{"compound": "hexagonal Ca₂Mg₃Cu", "space_group": "P6₃/mmc", "method": "r2SCAN", "ρλ product along the least favorable axis [×10⁻¹⁶ Ω m²]": 14.8}
{"compound": "monoclinic CsCuPS₃", "space_group": "P2₁/c", "method": "r2SCAN+rVV10", "m_e* at 15° from [101] [m_e]": 0.69, "conduction-band effective mass along b [m_e]": 1.8, "m_e* at 10° from [101̄] [m_e]": 2.7}
{"compound": "beta-calcium chromite", "method": "r2SCAN+U", "m*_DOS (electrons) [m_e]": 14, "effective density of states for electrons at T = 300 K [cm⁻³]": 1.3e+21, "gap to the next-higher conduction band in the same spin channel [eV]": 0.00, "m_h [m_e]": 11, "m*_DOS,h [m_e]": 12, "effective valence band density of states (300 K) [cm⁻³]": 9.9e+20}
{"compound": "La2Pt2GeAs", "space_group": "P-6m2", "method": "r2SCAN", "remark": "metallic, and in good metals electrons carry most of the heat", "Pugh's ratio B/G": 2.82, "longitudinal wave speed c_L [km s⁻¹]": 3.98, "v_t [km s⁻¹]": 1.95, "average speed of sound [km s⁻¹]": 2.19, "Debye temperature θ_D [K]": 230, "lower limit of lattice thermal conductivity [W/m-K]": 0.55}
{"compound": "rhombohedral LiPaNS", "space_group": "R3̄m", "method": "r2SCAN", "magnitude of the Pa spin magnetic moment with spin-orbit coupling [μ_B]": 0.41}
{"compound": "hexagonal PbCd₂Ni₆Te₃O₁₈", "space_group": "P6₃/m", "method": "r2SCAN+U", "magnitude of the Ni spin magnetic moment with spin-orbit coupling [μ_B]": 1.68}
{"compound": "Ac2CuPdO6", "space_group": "P21/c", "method": "r2SCAN+U", "V_zz(Cu) [×10²¹ V/m²]": -19.9, "(V_xx − V_yy)/V_zz at the Cu site": 0.06, "absolute value of the nuclear quadrupole coupling constant of copper [MHz]": 106, "highest nuclear quadrupole resonance frequency of copper [MHz]": 52.9, "V_zz(Ac) [×10²¹ V/m²]": 17.6, "(V_xx − V_yy)/V_zz at the Ac site": 0.99}
{"compound": "monoclinic Ag₅AuTe₆", "space_group": "C2/m", "method": "r2SCAN+rVV10", "Ag 4d partial density of states at the Fermi level per eV per Ag atom": 0.13, "Au 5d partial density of states at the Fermi level per eV per Au atom": 0.20, "Te 5s partial density of states at the Fermi level per eV per Te atom": 0.010, "Te 5p partial density of states at the Fermi level per eV per Te atom": 0.68}
{"compound": "Cu3InCr8S16", "space_group": "R3m", "method": "r2SCAN", "d ln M/d ln V": 0.54, "bulk modulus of elasticity [GPa]": 94.7}
{"compound": "NaPaTiO5", "space_group": "C2/c", "method": "r2SCAN", "E_form [eV per atom]": -3.29}
{"compound": "trigonal Hg₃SnTe₂F₆", "space_group": "P3̄m1", "method": "r2SCAN+rVV10", "E_form [eV per atom]": -1.68}
{"compound": "triclinic C₁₂H₁₄O₄S₃", "space_group": "P1̄", "method": "HSE06", "calculated smallest direct gap [eV]": 3.47, "calculated SOC-corrected band gap [eV]": 3.39}
{"compound": "VBr2", "space_group": "P-3m1", "method": "r2SCAN+SOC", "magnetocrystalline anisotropy K [MJ/m³]": 0.067, "magnetocrystalline energy [meV per magnetic atom]": 0.032}
{"compound": "ScMgCo4B4", "space_group": "P4/mmm", "method": "r2SCAN", "E_form [eV per atom]": -0.38}
{"compound": "rhombohedral CdTcF₆", "space_group": "R3̄", "method": "HSE06", "calculated bandgap [eV]": 4.19}
{"compound": "trigonal CaZrTeO₆", "space_group": "P312", "method": "r2SCAN", "valence-band separation E_v1 − E_v2 [eV]": 0.00}
{"compound": "tetragonal La₂Pt₄Sn₃Sb", "space_group": "P4̄m2", "method": "r2SCAN", "La 5d orbital occupancy per atom": 2.1, "DOS-weighted average of E − E_F over occupied La 5d states [eV]": -2.51, "La 4f orbital occupancy per atom": 0.2, "DOS-weighted average of E − E_F over occupied La 4f states [eV]": -1.86, "Pt 5d orbital occupancy per atom": 9.1, "DOS-weighted average of E − E_F over occupied Pt 5d states [eV]": -3.62}
{"compound": "ScIrPtZn", "space_group": "Pmmm", "method": "r2SCAN", "D(E_F) with spin-orbit interaction [per eV per atom]": 0.17, "SOC-corrected cohesive energy [eV per atom]": 5.13}
{"compound": "trigonal RbAuGa₂Br₈", "space_group": "P3̄", "method": "HSE06", "calculated smallest direct gap [eV]": 2.73, "calculated SOC-corrected band gap [eV]": 2.54, "calculated minimum direct band gap with spin-orbit coupling [eV]": 2.58}
{"compound": "trigonal AsTe", "space_group": "P3̄m1", "method": "r2SCAN+rVV10", "Te 5p orbital occupancy per atom": 4.1, "DOS-weighted average of E − E_F over occupied Te 5p states [eV]": -3.29}
{"compound": "triclinic Mn₃FeCr₂(PO₄)₆", "space_group": "P1", "method": "r2SCAN+U", "electron effective mass along [111̄] [m_e]": 1.0, "m_e* at 2° from [11̄1] [m_e]": 4.2, "m_e* at 2° from [11̄1̄] [m_e]": 49}
{"compound": "rhombohedral Na₄OsH₆", "space_group": "R3̄c", "method": "r2SCAN", "m_h* (ab plane) [m_e]": 11, "hole mass parallel to the c-axis [m_e]": 7.2}
{"compound": "monoclinic HfPdSi", "space_group": "P2₁/m", "method": "r2SCAN", "Hf 5d partial density of states at the Fermi level per eV per Hf atom": 0.43, "Pd 4d partial density of states at the Fermi level per eV per Pd atom": 0.13, "Si 3p partial density of states at the Fermi level per eV per Si atom": 0.10}
{"compound": "monoclinic BaPbI₄", "space_group": "C2/m", "method": "r2SCAN+rVV10", "occupied I 5p band center relative to the valence band maximum [eV]": -1.17}